Calculated properties

crystal	space group	case	method	remark	result	experiment
cadmium sulphide(11-20) surface	R3m	4.1-Å-thick slab	r2SCAN	-	computed minimum direct energy gap 2.607 eV	bulk CdS (hexagonal, P63mc): band gap 2.42 eV
V-Mo-Mn compound V2MoMn	-	slab model of the (110) surface, thickness of about 8 Å, with substitution of the outermost Mn by Co	HSE06	doubtful	density of states within about 0.2 eV of the Fermi energy 0.628 states/eV per atom	-
Ti5As2S	Pbam	point defect Se_S, 1 out of 4	r2SCAN	-	unit-cell parameter a 6.877 Å; lattice parameter b 10.17 Å; length of lattice vector c 3.615 Å; average distance from the impurity site to the 6 nearest atoms 2.490 Å; relative variation of the volume per atom 0.992 %	-
Zr4PtSi	P4/mcc	-	r2SCAN	-	V/N 20 A^3/atom	-
Fe4Pt3Ni5	P4/mmm	neutral Pt vacancy (next to 8 Fe and 4 Ni), 48-atom cell	PBEsol	-	density of states within about 0.4 eV of the Fermi energy 1.152 states/eV per atom; spin polarization near the Fermi level -34.37 %; net spin magnetization integrated over the cell 59.09 μB; maximum spin magnetic moment on a single atom 2.766 μB	-
Cd2BeSeTe2(010) surface	Imm2	8.5-Å-thick slab	HSEsol	-	conduction band minimum below the vacuum level 3.6 eV	-
K2PtH4 (potassium platinum hydride)	P42/mnm	(100) slab, 11.1-Å-thick slab	HISS	-	conduction band minimum below the vacuum level 1.3 eV	-
Pd-Cu compound Pd4Cu5	I4/mmm	(110) slab, 11.3-Å-thick slab	HSE06	-	work function Φ 4.6 eV	-
Rh-In-Sn compound Rh2In2Sn	P-3m1	(10-10) slab, 7.7-Å-thick slab	HISS+SOC	-	work function Φ 4.6 eV	-
La2IrIn8	Cmmm	-	MS0	-	density of states within about 0.4 eV of the Fermi energy 0.386 states/eV per atom	-
Sc2GeSb2Te7	P-3m1	neutral point defect O_i, supercell of 36 atoms	MN12-SX	-	computed largest gap near E_F 0.754 eV; computed gap between the highest occupied and lowest unoccupied levels 0.754 eV	-
Sc3SiTe2	C2/m	point defect P_Te (site 2 of 3), 1 out of 12	PBEsol	-	density of states within about 0.4 eV of the Fermi energy 0.361 states/eV per atom	-
LiAuS2 (lithium gold sulfide)	C2/m	(010) slab, 12.4-Å-thick slab	LDA	-	VBM depth below vacuum 5.1 eV	-
UPt	Cmcm	(001) surface, 9.9 Å film	BEEF-vdW	-	net magnetization 0.8 μ_B/atom	-
Ga3As2Sb(110) surface	Cmc21	12.1-Å-thick slab	PBEsol	-	surface energy γ 0.5 J/m^2	-
Ag2HfS2Te	C2/m	-	r2SCAN	-	CBM effective mass 0.88 m_0	-
CaIr2GaSi (calcium iridium gallium silicide)	P4/nmm	-	PBEsol	-	V/N 17 A^3/atom	-
InClBr2	P1	two-dimensional structure, 1L	r2SCAN+D3(BJ)	-	conduction band minimum below the vacuum level 4.0 eV	-
RuO2	P42/mnm	Ag substituting for Ru, 1 in 8	PBEsol	-	density of states within about 0.4 eV of the Fermi energy 0.553 states/eV per atom	-
Ta-Co-Al compound TaCoAl5	P4/mmm	point defect Ir_Co, 1 out of 4	vdW-DF-cx	doubtful: it includes the strain energy of another functional's geometry	substitution energy E_sub -0.6 eV	-
Sr-Ag-In compound Sr3Ag9In2	C2/m	point defect Mg_In, 1 out of 4	HSE06	-	density of states within about 0.4 eV of the Fermi energy 0.369 states/eV per atom	-
Nb-Mn-Fe-Al compound NbMnFeAl	F-43m	(110) slab, 4.2-Å-thick slab	HISS	-	net magnetization 1.2 μ_B/atom	-
A-type terbium(III) oxide(10-11) surface	-	8.3-Å-thick slab	PBEsol	-	surface energy γ 1.4 J/m^2	-
Sc-Pt-Sn compound Sc3Pt2Sn3	P31m	-	r2SCAN	-	unit-cell parameter a 7.442 Å; length of lattice vector c 3.403 Å	-